Simulation summary

Calculations on Bi on the Sn site (Bi_{Sn}) in Ca2SnO4 (Pbam) (1-in-4 replacement) with DFT (PBE) yield a cell length a of 5.820 Å, a length of lattice vector b of 9.899 Å, a unit-cell parameter c of 3.342 Å, an avg. dopant–NN distance (6 neighbors) of 2.272 Å and a relative change in volume per atom of 2.409 %.

With rVV10, we obtain for Mo3ReTe8 (Pmm2) an average DOS within approximately ±0.4 eV of the Fermi level of 0.256 states/eV per atom.

With AM05, we obtain for KAgNa2Ti2O6 (C2) a hole eff. mass (directional harmonic avg.) of 2.165 m₀.

Calculations on SnSi7C8 (Pm) with DFT (r2SCAN) yield a ΔH_f of -0.16 eV atom⁻¹.

Calculations on Mo3WS12 (P4) with HSE06@PBE yield a calculated VBM–CBM gap of 1.47 eV.

In experiments on Ga2O3 (C2/m), the formation enthalpy is -1080 kJ/mol (298 K). With DFT (PBE), we obtain for monoclinic Ga2O3 a ΔH_f of -1.80 eV atom⁻¹.

Experiment gives Mg0.5Zn0.5O (alloy) a band gap of 4.5 eV (film). Calculations on the (11-20) MgZnO2 surface (P3m1) (4.9-Å-thick slab) with HSE06@PBE yield a calculated VBM–CBM gap of 3.87 eV.

Calculations on Se on the Te site (Se_{Te}) (next to 4 Zn) in MgZn2Te3 (P3m1) (1-in-12 replacement) with DFT (PBEsol) yield a substitution energy of -0.32 eV.

With LAK, we obtain for a neutral Na vacancy in alpha-NaAlO2 (R-3m) (under +1.2% of biaxial strain in the (0001) plane (on the ordered crystal's own axes), 28-atom cell) a net spin magnetic moment per cell of 1 μ_B and a largest on-site spin moment of 0.101 μ_B.

Experimentally, CrAs (zincblende, F-43m) has a saturation moment per atom of 1.5 μB (film, 300 K, epitaxial on GaAs(001), field in plane, SQUID magnetometry). With DFT (LDA), we obtain for MnP-type CrAs a net spin moment of 1.24 μB per atom.

With DFT (r2SCAN), we obtain for TiCoSi (Pnma) (remark: doubtful: it includes the strain energy of another functional's geometry) a ΔH_f of -0.77 eV atom⁻¹.

Calculations on GeCr2SiSe6 (R3) with DFT (r2SCAN) yield a net spin moment of 0.60 μB per atom.

Calculations on Mg substituting for Ga (3-fold site) in GaAlNAs (P3m1) (25% Mg) with RPBE+D3 (remark: doubtful) yield an average DOS within approximately ±0.4 eV of the Fermi level of 0.171 states/eV per atom.

Calculations on In5GaSb3As3 (Cm) with DFT (PBEsol) yield a ΔH_f of -0.12 eV atom⁻¹.

Calculations on the (11-20) surface of CdZnSSe (P3m1) (6.2 Å film) with DFT (PBE) yield a CBM depth below vacuum of 3.95 eV.

Calculations on Si on the Sb site (Si_{Sb}) in a sheet of GeBiSbTe4 (1-in-4 replacement) with DFT (PBEsol) yield a substitution energy of 0.64 eV.

Calculations on Li3PSe4 (I-42m) with SevenNet-0+D3(BJ) (machine-learned potential) yield a bulk modulus B_0 of 26 GPa.

With DFT (PBEsol), we obtain for the (1 0 0) face of YAP (YAlO3) (8.0-Å-thick slab) a CBM depth below vacuum of 2.81 eV.

With Stillinger-Weber (force field), we obtain for ZnCd5S2Se4 (R3) a θ_D from the mean sound velocity of 280.7 K.

Calculations on Sr2CaHg3 (P-3m1) with MACE-MPA-0 (machine-learned potential) yield a ΔH_f of -0.53 eV atom⁻¹.

With DFT (PBE), we obtain for the (1 1 0) HfFeSe surface (F-43m) (10.1-Å-thick slab) (remark: doubtful) a DOS at the Fermi level of 0.339 states/eV per atom.

Calculations on Pd on the Cu site (Pd_{Cu}) in Cu2Ga2S3Se (C2) (12.5% Pd doping) with DFT (PBE) (remark: doubtful) yield a net spin magnetic moment per cell of 0.229 μ_B and a largest on-site spin moment of 0.097 μ_B.

Calculations on the (100) surface of Ba3Al2Si2 (Immm) (10.6 Å film) with r2SCAN+rVV10 yield a calculated VBM–CBM gap of 0.00 eV.

With PBEsol+D3, we obtain for a 2D slab of As2Se3 (C2/m) (thickness of 2 layers) (remark: doubtful: the k-points may have missed a band edge, or a crossing of bands) an ionization potential of 5.03 eV.